Within DFT-r2SCAN, S on O's site in InGaZnO4 (P2/m) (with its cations ordered, on the O site with 1 Ga + 3 In neighbours at a mean 2.15 Å, net spin 1 μB at charge +1 and 0 μB at charge 0, in a metastable form at charge +1) (remark: one charge is never the lowest (negative U); one charge would lose its carrier to a band; such energies were too low in their lab check) is found to have a vertical optical emission energy, conduction band to defect, charge +1 before capture of 1.49 eV and a vertical valence-band-to-defect transition energy, initial charge +1 of 0.30 eV. Within DFT-r2SCAN, an osmium-on-silicon substitution in 4H-carborundum (Si(k) site, total magnetization 2 μ_B (q = +2) and 1 μ_B (q = +1)) (remark: such energies were too low in their lab check) is found to have a vertical optical emission energy, conduction band to defect, charge +2 before capture of 2.24 eV and a vertical valence-band-to-defect transition energy, initial charge +2 of 0.37 eV. Interstitial Co in α-Al2O3 (R-3c) (net spin 3 μB at charge +2 and 2 μB at charge +1) was studied in DD-r2SCAN (remark: such values missed their lab check), where its vertical optical emission energy, conduction band to defect, charge +2 before capture equals 3.93 eV, its vertical optical ionization energy, electron to the conduction band, initial charge state +1 equals 6.59 eV, its vertical PL energy, valence band hole captured by the defect at q = +1 equals 3.56 eV and its vertical valence-band-to-defect transition energy, initial charge +2 equals 6.21 eV. The hydrogen interstitial paired with substitutional sulfur in diamond cubic elemental silicon (Fd3̄m, No. 227) (total magnetic moment 0 μB for q = +1 and 1 μB for q = 0) was studied in DFT-r2SCAN (remark: depends on the cell's size; such energies were too low in their lab check), where its vertical PL energy, valence band hole captured by the defect at q = 0 equals 0.73 eV and its vertical valence-band-to-defect transition energy, initial charge +1 equals 0.77 eV.